Simulation summary

tetragonal Ba8Bi4OF2 (space group I4/mmm) was studied in r2SCAN+rVV10, where its net magnetic moment μ equals 0.00 Bohr magnetons per atom.
Within Boltzmann equation in r2SCAN, monoclinic Ca3Ga2N4 (space group C2/c) is found to have a proportion of κL due to wave-like phonon tunnelling at 300 K (Boltzmann equation, r2SCAN) of 11.46 %, a r2SCAN Boltzmann-transport lattice thermal conductivity anisotropy (highest/lowest direction) at 300 K of 1.40, a worst-direction phonon thermal conductivity kph at 300 K (Boltzmann transport, r2SCAN) of 4.07 W/(m·K), a mean relative phonon linewidth at 300 K (r2SCAN) of 2.3 % and an average lattice thermal conductivity at 300 K from the Boltzmann transport equation with r2SCAN of 4.71 W/(m·K).
Sr2GaNbO6 (space group I4/m) was studied in r2SCAN+U, where its εs equals 29.7.
Within DFT-r2SCAN, cubic perovskite RbPaO3 is found to have a shear modulus of elasticity of 71 GPa and a Young's modulus of 183 GPa.
tetragonal ZnSe2 (space group P-42_1m) was studied in r2SCAN+rVV10, where its shear modulus of elasticity equals 19 GPa and its Young's modulus equals 46 GPa.
MgGa2SiN4 (space group Pmn21) was studied in DFT-r2SCAN, where its ε∞ (r2SCAN) equals 4.68.
tetragonal BaLa2PtO5 (space group P4/mbm) (temperature: 300, mass of: Ba, mass: 40.0) was studied in Boltzmann equation in r2SCAN, with Ba's mass set to 40, where its Tr(κph)/3 at T = 300 K from the phonon Boltzmann equation at the r2SCAN level, with one atomic species assigned a different mass equals 2.75 W/(m·K), its largest eigenvalue of κ_lat (r2SCAN, phonon BTE, T = 300 K, one element's mass altered) equals 3.16 W/(m·K), its smallest principal component of the lattice thermal conductivity tensor at 300 K from the Boltzmann transport equation with r²SCAN and a modified mass for one element equals 2.55 W/(m·K), its lattice thermal conductivity anisotropy κ_max/κ_min at 300 K with one element's mass changed (BTE, r2SCAN) equals 1.24, its κ_lat (avg., isotopically pure, 300 K, r2SCAN-BTE, mass of one element modified) equals 2.76 W/(m·K) and its average frequency-normalised phonon broadening at 300 K from Boltzmann transport in r2SCAN with a modified mass for one element equals 3.20 %.
Within DEVSIM, from AMSET on HSE06's bands, rhombohedral Bi3ScSe6 (space group R-3) (remark: with a gap too narrow to bar tunnelling) is found to have an on-state current of the n-type transistor of 106 μA/μm.
orthorhombic Li2Si2O5 (space group Ccc2) was studied in Boltzmann equation in the hybrid HSE06, where its κC/(κP + κC) at 300 K (phonon BTE, HSE06) equals 7.19 %, its κph anisotropy ratio (max/min, 300 K, HSE06-BTE) equals 1.59, its phonon thermal conductivity κph at 300 K in the direction of poorest heat conduction, calculated with HSE06 equals 6.44 W/(m·K), its average phonon linewidth-to-frequency ratio at 300 K from the Boltzmann transport equation with HSE06 equals 1.64 % and its orientationally averaged κph at T = 300 K from the BTE with HSE06 force constants equals 8.23 W/(m·K).
orthorhombic FeCo2Sn3 (space group Pmma) was studied in r2SCAN, at 300 K with vibrations, where its V(300 K) from r2SCAN with phonon contributions equals 17.79 Å3/atom.
Within DFT-r2SCAN, hexagonal MnNiGe is found to have a ΔHf of -0.29 eV/atom.
Nb6FeAl (space group Pm-3) was studied in DFT-r2SCAN, where its ΔHf equals -0.11 eV/atom.
Within DFT-r2SCAN, the (110) tetragonal Sc4Zn surface (space group I4/mmm) is found to have a work function of 3.39 eV.
hexagonal La3AgSnS7 (space group P6_3) was studied in HSE06+D3, where its theoretical E_gap equals 2.91 eV.
Within DFT-r2SCAN, tetragonal LuPaO4 (space group P4/mmm) is found to have a net magnetic moment μ of 0.00 Bohr magnetons per atom.
Within r2SCAN+U, monoclinic KNaMnO2 (space group C2/c) is found to have a ρ_calc of 2.80 g/cm³ and a decomposition energy (negative if stable) of 85 meV/atom.